compound  space group  system  theory  remark  result  experiment
Co1 Ni1 Sn8  C222, orthorhombic  -  PBEsol  -  density 8.146 g/cm³; mean distance to the nearest neighbour 2.666 Å; lattice constant a 6.223 Å; lattice constant b 11.35 Å; lattice constant c 6.160 Å; mean distance from the Ni site to its 8 nearest neighbours 2.693 Å  -
Al2MoO6  P-31m  -  PET-OMat-S (machine-learned potential)  -  elastic constant C44 198.8 GPa; Poisson's ratio (Hill average) 0.216; longitudinal speed of sound in a polycrystal 9.613 km/s; transverse speed of sound in a polycrystal 5.786 km/s; elastic Debye temperature 898.0 K  -
Cl4 Cr3 In1 O4  -  free-standing 2D crystal  PBEsol  -  lattice constant a 6.549 Å; lattice constant b 7.745 Å; mean distance to the nearest neighbour 2.108 Å; height between the outermost atoms 5.193 Å; shortest distance from Cr to its first shell of neighbours 1.949 Å; longest distance from Cr to its first shell of neighbours 2.045 Å  -
Hf2GeO6  I4/mmm  -  PBEsol  doubtful  density of states within about 0.2 eV of the Fermi level 0.014 states/eV per atom  -
Cu4 O1 S1  P-43m, cubic  -1% [111] uniaxial strain  PBE+D3(BJ)  -  volume 16.1 Å³/atom  -
ordered Hf0.5Zr0.5  R-3m, rhombohedral  -  PBEsol  -  density of states within about 0.2 eV of the Fermi level 1.439 states/eV per atom; mean Fermi velocity 4.743 10⁵ m/s; shear modulus (Hill average) 37.87 GPa; Young's modulus (Hill average) 101.2 GPa; energy relative to the P-6m2 structure 52.21 meV/atom; Poisson's ratio (Hill average) 0.336  -
half-Heusler zirconium nickel tin  F-43m, cubic  -1% equibiaxial strain in (001)  PBEsol  -  energy relative to the unstrained cell 3.527 meV/atom; mean in-plane stress, positive in tension -3.015 GPa  -
ordered Sn0.2Si0.8C  P3m1, trigonal  -  PBEsol  -  static dielectric constant 11.2  -
Cd2 Hg1 S2 Se1  P3m1, trigonal  sheared by +1.5% between the [0001] and [11-20] axes  Stillinger-Weber (force field)  -  energy relative to the unstrained cell 0.529 meV/atom; shear stress 0.434 GPa  -
Cd5ZnS3Se3  P3m1  -0.5% biaxial strain in the (0001) plane  r2SCAN  -  strain normal to the (0001) plane 0.429 %  -
ordered Mg0.1Cd0.1Zn0.8O  P3m1, trigonal  -  MS2  -  computed smallest direct gap 0.316 eV  -
ordered W0.375Mo0.625N  P-3m1, trigonal  -  PBEsol  -  formation energy -0.57 eV/atom  -
ordered Ge0.25Si0.75O2  P-4m2, tetragonal  at 3 gigapascals  rigid-ion Morse (force field)  -  volume 17.5 Å³/atom  -
ordered Mg0.5Cd0.5Te  P3m1, trigonal  -  PBEsol  -  volume 33.8 Å³/atom  -
Hf1 O4 V1  Pc, monoclinic  moments aligned ferromagnetically  PBEsol  -  volume 10.4 Å³/atom  -
Bi2 Se1 Te2  R-3m, rhombohedral  under biaxial strain of -3% in the (0001) plane, other dimensions fixed  PBE+D3(BJ)  -  energy relative to the unstrained cell 19.14 meV/atom; mean in-plane stress, positive in tension -3.429 GPa  -
Hf1 O5 W1  I4mm, tetragonal  -  PET-OMAD-S (machine-learned potential)  -  volume 19.2 Å³/atom  -
S4 W1 Zr1  P-6m2, hexagonal  -  GFN1-xTB (tight binding)  doubtful: it relaxed to a cell whose proportions differ from the given one's by over 8%  shear modulus (Hill average) 24.42 GPa; Young's modulus (Hill average) 64.28 GPa; elastic constant C11 148.7 GPa; elastic constant C12 57.89 GPa; elastic constant C13 18.47 GPa  -
Co1 Fe2 Ni1  Pmmm, orthorhombic  +3% equibiaxial strain in (100)  LAK  -  computed band gap 0.00 eV  -
Mg1 O3 Ru1  R-3, rhombohedral  -  SevenNet-l3i5 (machine-learned potential)  -  bulk modulus 154 GPa  -
Y3Sc4InN8  Pm  -  MACE-MPA-0 (machine-learned potential)  -  formation energy -1.55 eV/atom  -
NaI (sodium iodide)  Cmmm, orthorhombic  -  GW (G0W0 from PBE)  -  computed band gap 4.32 eV  NaI (phase not stated): band gap = 5.9 eV (Tl-activated, approximate)
NiAs-type TiTe  P63/mmc  -  LDA  -  formation energy -0.71 eV/atom  -
zinc-blende aluminum arsenide  -  -1% equibiaxial strain in (001)  PBEsol  -  electron effective mass 0.31 m_e  unstrained AlAs (F-43m): electron mass = 0.71 m_e (density-of-states, X minimum)
C4 Ti2 V1 Zr1  Pmmm, orthorhombic  -  GFN1-xTB (tight binding)  -  shear modulus (Hill average) 127.0 GPa; Young's modulus (Hill average) 325.6 GPa; Poisson's ratio (Hill average) 0.281; longitudinal speed of sound in a polycrystal 8.348 km/s; transverse speed of sound in a polycrystal 4.604 km/s; elastic Debye temperature 711.3 K  -
NaLi2CuMoSe4  P-42m  -  PET-OMat-S (machine-learned potential)  not the ground state  formation energy -0.66 eV/atom  -
ordered Hf0.5Ti0.5B  Pmn21, orthorhombic  -  r2SCAN  -  formation energy -0.81 eV/atom  -
ordered Sn0.5Ge0.5C  Cm, monoclinic  -0.5% equibiaxial strain in (001)  optB88-vdW  -  electron effective mass 0.19 m_e  -
Nb1 O5 Ta1  Pmm2, orthorhombic  sheared by +3.6% between the [100] and [010] axes  PBEsol  -  energy relative to the unstrained cell 1.146 meV/atom; shear stress 0.731 GPa  -
PtRhCu2  C2/m  -  SevenNet-0 (machine-learned potential)  without LO-TO splitting  highest zone-center phonon 244 cm-1  -
Ba2 Ca1 O9 Sn3  Amm2, orthorhombic  -  LAK  doubtful: it includes the strain energy of another functional's geometry  formation energy -2.49 eV/atom  -
Al1 Cu1 O6 Ti2  R3, rhombohedral  -  PBE  without LO-TO splitting  highest zone-center phonon 692 cm-1  -